DFT results

SiCl2CH3 adsorbed on Si-terminated Mo5Si3(110) by rev-vdW-DF2 => shortest Si–Mo bond length between adsorbate and surface 2.50 Å, shortest Cl–Mo bond length between adsorbate and surface 2.62 Å, intra-adsorbate C–H bond length 1.10 Å, intra-adsorbate C–Si bond length 1.88 Å, d$_{max}$(Si-Cl) within the adsorbate 2.20 Å